Simulation summary

## barium strontium arsenide (BaSrAs3) in Cmmm, no. 65
r2SCAN+rVV10 results
calculated band gap: 0.00 eV

## RhKTeO6 in P312, no. 149
r²SCAN results
energy above hull: 48 meV/atom
cohesive energy: 3.96 eV/atom
density: 4.35 g/cm³
formation energy with spin-orbit coupling: -1.111 eV/atom

## Y-Ti-Fe compound YTiFe4 in F-43m, no. 216
r²SCAN results
mean Bader basin volume (Y): 14.2 Å³
mean Bader basin volume (Ti): 12.7 Å³
mean Bader basin volume (Fe): 15.9 Å³

## magnesium rhodium zinc boride (Mg3Rh3Zn2B) in P-62m, no. 189
r²SCAN results
bulk modulus: 132 GPa

## RbCdPO4 in P21/m
r²SCAN results
mean Bader charge (Rb): 0.89 e
mean Bader charge (Cd): 1.39 e
mean Bader charge (P): 3.83 e
mean Bader charge (O): -1.53 e

## 1T-chromium disulfide
r2SCAN+rVV10 results
mean Bader charge (Cr): 1.38 e
mean Bader charge (S): -0.69 e

## Hf-Mn-Al compound Hf6MnAl2 in P-62m, no. 189
r²SCAN results
largest spin moment within a sphere: 2.52 μB

## chromium iridium boride (Cr2IrB2) in Pnnm, no. 58
r²SCAN results
mean Bader charge (Cr): 1.02 e
mean Bader charge (Ir): -0.98 e
mean Bader charge (B): -0.53 e

## PbTlTeI in R3m, no. 160
r2SCAN shifted to the HSE06 gap + spin-orbit coupling results
calculated onset above band gap: 0.18 eV
onset of direct absorption at 10 per μm: 1.77 eV
direct absorption at 589 nm: 20 per μm
efficiency of an ideal solar cell 0.5 μm thick by direct absorption: 23.9 %

## NaBiF6 in R-3
r2SCAN + spin-orbit coupling results
valence spin splitting: 0.00 meV
valence spin splitting coefficient α: 0.00 eV Å
conduction spin splitting: 0.00 meV
conduction spin splitting coefficient α: 0.00 eV Å

## CoC2O4·2H2O in C2/c, no. 15
r2SCAN+U+rVV10 results
nearest neighbours (H–O): 0.98 Å
nearest neighbours (C–O): 1.25 Å
nearest neighbours (Co–O): 2.08 Å

## BaMgAg2In in I-4m2
r²SCAN results
electrons per atom (filled shells, Ba 5p): 6.0
band centre from the Fermi level (filled shells, Ba 5p): -13.91 eV
electrons per atom (filled shells, Ag 4d): 9.9
band centre from the Fermi level (filled shells, Ag 4d): -5.07 eV
electrons per atom (filled shells, In 5s): 1.6
band centre from the Fermi level (filled shells, In 5s): -5.36 eV

## zirconium ruthenium aluminum boride (Zr2Ru5AlB2) in P4/mbm, no. 127
r²SCAN results
resistivity times mean free path along worst axis: 23.4 ×10⁻¹⁶ Ω m²

## SnTe2 in Pbca
r2SCAN+rVV10 results
elastic constant (C44): 2.7 GPa
elastic constant (C55): 2.9 GPa
elastic constant (C66): 2.9 GPa

## La2PH3 in P-3m1, no. 164
HSE results
calculated least direct gap: 1.98 eV
calculated band gap with spin-orbit coupling: 1.51 eV

## lithium indium molybdenum oxide (LiInMo3O8) in P3m1, no. 156
r2SCAN+U results
mean electron mass: 4.90 m_e